When dissociation of adsorbed Al(CH3)2BrCl into Al(CH3)2Br* and Cl* on Al-terminated Al3Ti(110) is calculated with harmonic transition-state theory on optB88-vdW//rev-vdW-DF2 (remark: the same calculation in rev-vdW-DF2 missed its lab check on barriers; an adsorbate has partly split; the path may rise further; only an estimate, as no saddle converged; further bonds break past the saddle), the log10(k_rev/s⁻¹) at 300 °C, per site at unit coverages is 8.8.
When aniline adsorbed on amorphous SiO2 with 4.1 OH per nm² (1.45 nm² cell) is calculated with rev-vdW-DF2//r2SCAN+rVV10 (remark: not checked against measurements; one patch of a glass that a learned potential made; the slab has a lower form), the adsorption energy of the intact molecule, negative when bound is -1.03 eV.
We ran r2SCAN on r2SCAN+rVV10 geometries on a Pbcn HfO2 (101) slab in vacuum (12 cation layers) (indexed on a 4.9 × 5.7 × 5.2 Å cell, bare) (remark: not checked against measurements) and found that its γ_surf (mean of both faces) is 1.74 J/m2, its energy with respect to the bulk monoclinic (P21/c) phase is 461.2 meV per cation, its energy of the uncleaved crystal above the bulk monoclinic phase (space group P21/c) is 92.7 meV per cation and its absolute vacuum-level difference between the two surfaces is 0.00 eV.
We ran r2SCAN+rVV10 on Ag_2 cluster on monolayer WSe2 (unreacted with the surface) (remark: this method missed its lab check) and found that its energy of the heaped or upright form less the flat-lying form is 0.04 eV.
When a regular Hf-O bond near the interface of amorphous HfO2 on amorphous In2O3 (1.5 Å into the amorphous HfO2 from interface 2, total charge 0, reaction: among the atoms of Hf-O + H2, a step that breaks In-O, In-O, In-O, In-O, In-O, O-Hf and H-H and forms In-O, In-O, In-O, In-O, In-O, In-O, In-O, O-H and O-H) is calculated with r2SCAN+rVV10 + transition-state theory with a kT/h prefactor (remark: one path at one site in one model; a more direct path may be much lower; an end point may not be fully relaxed; may include a change elsewhere in the stack; more than one step, with one saddle converged; not checked against measurements), the base-10 logarithm of the zero-point-corrected forward rate in s⁻¹ at 125 °C is 1.1 and the base-10 logarithm of the zero-point-corrected forward rate in s⁻¹ at 400 °C is 6.2.
We ran RPBE-D3(0) on r2SCAN+rVV10 geometries on one H atom on free-standing monolayer h-BN with a four-atom hole (one N and its three neighbours) whose 6 rim atoms are replaced by O (remark: r2SCAN+rVV10 missed the one such barrier measured; partly strain, at r2SCAN+rVV10's lattice constant) and found that its through-sheet diffusion barrier measured from the landing position is 0.15 eV, its energy of the penetration transition state with respect to the isolated atom is 0.11 eV, its energy relative to ½ H2 (at the transition state for passing through) is 2.40 eV and its energy relative to an adatom on the pristine sheet (at the transition state for passing through) is 0.16 eV.
We ran DFT (r2SCAN) on Co on Ti's site in tetragonal BaTiO3 (P4mm) (remark: the perfect host is probably unstable at 0 K; this charge state isn't settled) and found that its net atomic charge of Co from Bader analysis, defect charge state +1 is 1.73 e and its net atomic charge of Co from Bader analysis, defect charge state 0 is 1.77 e.
We ran r2SCAN on HSE06 geometries on antisite Zn on the Ga sublattice in InGaZnO4 (IGZO) (P2/m) (Ga and Zn ordered in rows, charge 0, spin 1/2, about Cs symmetry, nucleus: Zn with 4 O at 1.94 to 1.98 Å, part of the defect, 2.52 Å from the atom with the most spin) (remark: the isotropic part lacks core polarization) and found that its ⁶⁷Zn Fermi contact parameter a is -21.2 MHz and its ⁶⁷Zn dipolar hyperfine coupling T (A∥ = a_iso + 2T) is 4.44 MHz.
We ran DFT (LDA) on rutile TiO2 codoped with 2 La_Ti and 2 Cl_O per 8 f.u. (lowest arrangement found, stress-free, space group P1, the ideal rutile cell's axes a ≤ b, single domain at 0 K and fixed strain) (remark: the same calculation in r2SCAN+rVV10 missed its lab check; the rutile cell is probably only metastable; the rutile cell is partly reconstructed; undoped rutile TiO2 comes out much too soft) and found that its static relative permittivity εr (lowest principal value) is 11.7, its second-largest principal static dielectric constant is 23.0 and its max. principal static k-value is 42.2.
We ran scalar-relativistic r2SCAN on an isolated neutral C–Fe atom pair (lowest electronic state found, relative to the separate atoms) (remark: not checked against measurements) and found that its two-body interaction energy at 0.8 Å separation is 49.33 eV, its two-body interaction energy at 0.9 Å separation is 25.45 eV, its two-body interaction energy at 1 Å separation is 12.12 eV, its two-body interaction energy at 1.1 Å separation is 4.455 eV, its two-body interaction energy at 1.2 Å separation is -0.014 eV and its two-body interaction energy at 1.3 Å separation is -2.510 eV.
We ran HSE06 ΔSCF on r2SCAN geometries on C replacing N paired with a N-site vacancy in wurtzite aluminum nitride (P6_3mc) (charge 0, atom: Al with 1 C at 1.86 Å and 2 N at 1.87 Å, 1.9 Å from the defect) (remark: such values missed their lab check, which had only other elements) and found that its Al 2p core-level shift relative to the perfect crystal is -0.41 eV.
When VBr2 (vanadium(II) bromide) (C2/m) is calculated with rev-vdW-DF2 (remark: not checked against measurements; open d shells are described poorly without a U), the Gibbs energy of formation, harmonic approximation, 200 °C, Br2 pressure 1 bar, from solid V is -0.776 eV/atom, the Gibbs energy of formation, harmonic approximation, 300 °C, Br2 pressure 1 bar, from solid V is -0.722 eV/atom and the Gibbs energy of formation, harmonic approximation, 400 °C, Br2 pressure 1 bar, from solid V is -0.668 eV/atom.